DFT results

Calculations on orthorhombic HgMgS2 (Pmmn, no. 59) with PET-OMAD-S (machine-learned potential) (remark: without LO-TO splitting) yield a highest optical phonon frequency at Γ of 284 cm-1.
Experiment gives LaRhSi2 (oC16 (CeNiSi2 type), Cmcm) a band gap of 0 eV (a metal, no gap). Calculations on rhombohedral LaRhSi2 (R-3m, no. 166) with hybrid DFT (HSE06) yield a theoretical E_gap of 0.0 eV.
With PET-OMat-S (machine-learned potential), we obtain for cubic FeInMn2 (F-43m, no. 216) (on the lattice of Mn2FeAl) a lowest optical phonon frequency at Γ (imaginary shown as negative) of 241.5 cm-1.
Calculations on rhombohedral Cd4STe4Zn (R3m, no. 160) (-1.5% biaxial strain in the (11-20) plane) with Stillinger-Weber (force field) yield an E_strained − E_unstrained of 3.844 meV/atom and an average of the two in-plane principal stresses (tension taken as positive) of -1.350 GPa.
With DFT (r2SCAN), we obtain for tetragonal C3Nb2Ta (P4/nmm, no. 129) a theoretical E_gap of 0.0 eV.
Calculations on Heusler AlNi2Ta (+0.5% biaxial strain in the (001) plane) with hybrid DFT (HSE06) yield a V/N of 13 Å3/atom.
With AM05, we obtain for D022 Pt3Ta (on the lattice of VPt3) an average DOS within approximately ±0.2 eV of the Fermi level of 0.372 states/eV per atom and a Fermi velocity averaged over the Fermi surface of 5.551 10⁵ m/s.
Calculations on Ga2Al2P3N (R3m) with DFT-PBEsol (remark: doubtful: the gap is so narrow that the bands may be inverted) yield an electron effective mass of 0.14 m_e.